First-principles data

Compound, Theory, Energy relative to the starting structure [eV]
"HfO2: monoclinic HfO2 with 4 O added, structure 9d4b58", PBEsol, 0.32
"Ge: germanium with 1 B, 1 Sn and 2 H added, and 3 Ge removed, in charge state −1, structure 7bca14", PBEsol, 0.01